K2PtSiS4 in I4/mcm by r2SCAN → magnetic moment per atom 0.0 μ_B/atom
Zr2CAs in P63/mmc by r2SCAN → density ρ 6.79 g/cm^3, formation energy ΔE_cp relative to the most competing phases 45 meV per atom, cohesive energy (E_coh) 6.59 eV per atom, D(E_F) 0.42 per eV per atom
LiPrO2 in I4/mcm, #140 by r2SCAN (remark: 4f levels left out) → calculated minimum direct band gap 1.14 eV
Sr2Ga2B2O5(BO3)2 in P-1, #2 by r2SCAN → clamped-ion permittivity ε_∞ computed with the r2SCAN functional 3.08
LiMn2F6 in C2/c, #15 by r2SCAN → calculated minimum direct band gap 0.52 eV
InPaF6 in R-3, #148 by r2SCAN → formation energy per atom -3.5 eV per atom
V3O6(AsO4) in Pc by r²SCAN+U → magnetic moment per atom 0.0 μ_B/atom
SiC in Pmn21, #31 by r2SCAN → formation energy per atom 0.1 eV per atom; vs measured: SiC (phase not stated): formation enthalpy -65.3 kJ/mol, or -0.338 eV/atom (298 K)
ScCo2Al in Fm-3m, #225 by r2SCAN → density ρ 5.99 g/cm^3, cohesive energy (E_coh) 4.69 eV per atom, D(E_F) 0.302 per eV per atom
VN4Br2 in I4/mmm by r²SCAN+rVV10 → average volume per atom 18 Å^3/atom
Si2SeS3 in P2221 by r²SCANh → calculated minimum direct band gap 3.81 eV, density ρ 2.75 g/cm^3, formation energy ΔE_cp relative to the most competing phases 26 meV per atom
CoMnO2 in Pna21 by r²SCAN+U+rVV10 → magnetic moment per atom 0.5 μ_B/atom